First-principles data

orthorhombic ZnMgHF₃ in Cmcm, (110)-oriented surface, thickness t = 4.5 Å by GGA-PBE → electron affinity (EA) 1.58 eV
In4Te2SeS, sheet by GGA-PBE → electron affinity (EA) 4.37 eV
akimotoite (MgSiO₃), (101̄1)-oriented surface, thickness t = 11.7 Å by GGA-PBE → electron affinity (EA) 2.01 eV
orthorhombic ordered Hf₀.₅Zr₀.₅O₂ in Pmmn, (010)-oriented surface, thickness t = 7.1 Å by BLYP → electron affinity (EA) 2.05 eV
zinc-blende Si₀.₅Ge₀.₅, (110)-oriented surface, 9.8 Å thick hydrogen-passivated film by revTPSS → electron affinity (EA) 3.55 eV
monoclinic BiSbSeTe₂ in C2/m, free-standing 2D crystal, 2 layers thick by PBE+D3(BJ) → electron affinity (EA) 4.46 eV
rhombohedral ordered InSe₀.₅S₀.₅ in R3m, free-standing 2D crystal, 2 layers thick by PBE0@PBE (remark: doubtful) → electron affinity (EA) 4.30 eV
Pb3SnO4 in Pm, sheet, 1 layer by PBE0@PBE (remark: doubtful) → electron affinity (EA) 2.14 eV
SnSe2 in Fd-3m, (001) surface, 5.5 Å film by PBEsol+D3(BJ) → electron affinity (EA) 4.72 eV [experimental value: SnSe2 (P-3m1): electron affinity 5.18 eV (n-type)]
trigonal ordered In₀.₅Al₀.₅N in P3m1, (112̄0)-oriented surface, thickness t = 8.3 Å by DFT-LDA → electron affinity (EA) 4.50 eV
orthorhombic ordered TaAs₀.₅P₀.₅ in Imm2, (010)-oriented surface, thickness t = 3.4 Å by GGA-PBEsol → electron affinity (EA) 4.83 eV
Sn₃ZrSe₈, free-standing 2D crystal by GGA-PBE → electron affinity (EA) 5.79 eV
monoclinic ordered Cd₀.₇₅Hg₀.₂₅Te in Cm, (010)-oriented surface, thickness t = 11.5 Å by DFT-LDA → electron affinity (EA) 4.05 eV
ScAlO3 in R3c, (11-20) surface, 7.6 Å film by GGA-PBEsol → electron affinity (EA) 2.88 eV
GaAlO3 in R-3, (0001) surface, 13.4 Å film by WC → electron affinity (EA) 3.16 eV
Ga2TeS, sheet by GGA-PBE (remark: doubtful) → electron affinity (EA) 4.14 eV